DFT results

Q: What does HSE06 on r2SCAN geometries give for an O atom (bonded to 3 Ga; 2.84 Å from the defect) at an O vacancy holding two H (charge 0; as two H on metals; the missing O was bonded to 2 Ga and 1 Zn; nearest metals Ga at 1.7 Å, Ga at 1.9 Å, Zn at 2.0 Å, Ga at 3.0 Å and Ga at 3.2 Å) in amorphous Ga-Zn-O with Ga:Zn = 5:1 (remark: such values missed their lab check; a learned potential made the glass)?
A: The electric quadrupole coupling constant C_Q of the O-17 nucleus is 6.22 MHz.

Task: estimate the r2SCAN meta-GGA result for an O atom (bonded to 1 In and 3 Zn; 3.33 Å from the defect) at an O vacancy holding two H (charge 0; as two H on metals; the missing O was bonded to 4 Zn; nearest metals Zn at 1.9 Å, Zn at 1.9 Å, Zn at 2.3 Å, Zn at 2.4 Å and Zn at 3.1 Å) in amorphous In-Zn oxide (In:Zn = 1:5) (remark: such values missed their lab check; a learned potential made the glass).
Answer: electric quadrupole coupling constant C_Q of the O-17 nucleus 1.59 MHz and electric field gradient asymmetry parameter 0.77

Task: estimate the HSE06 on r2SCAN geometries result for an O atom (bonded to 3 In and 1 Zn; 2.77 Å from the defect) at interstitial H (charge -1; as H on metal; nearest metals In at 1.8 Å, In at 2.0 Å, Zn at 2.9 Å, Zn at 3.1 Å and In at 3.4 Å) in amorphous In-Zn-O with In:Zn = 2:1 (remark: such values missed their lab check; a learned potential made the glass; usually not the lowest form at this charge).
Answer: electric quadrupole coupling constant C_Q of the O-17 nucleus 1.60 MHz

Task: estimate the r2SCAN meta-GGA result for an O atom (bonded to 1 In and 3 Zn; 2.68 Å from the defect) at interstitial H (charge +1; as a hydroxyl; nearest metals Zn at 2.2 Å, Zn at 2.5 Å, In at 2.6 Å, In at 2.6 Å and In at 2.8 Å) in amorphous In-Zn-O with In:Zn = 1:2 (remark: such values missed their lab check; a learned potential made the glass).
Answer: electric quadrupole coupling constant C_Q of the O-17 nucleus 3.83 MHz and electric field gradient asymmetry parameter 0.56